Formula & Space group & Theory & Result \\
\hline
C$_{18}$H$_{18}$Br$_{2}$N$_{2}$O$_{2}$ & P-1, #2 & r2SCAN+D3(BJ) & hole effective mass (harmonic mean over directions) 3.619 mₑ \\
Fe$_{2}$Pt$_{3}$Cu$_{2}$ & C2/m, #12 & MACE-MPA-0 (machine-learned potential) & bulk modulus B 188 GPa \\
InGa$_{5}$P$_{2}$Sb$_{4}$ & P3m1, #156 & MACE-MPA-0 (machine-learned potential) & average volume per atom 27.8 Å³/atom \\
CClN & R3m, #160 & r2SCAN+D3(BJ) & CBM effective mass 1.04 mₑ \\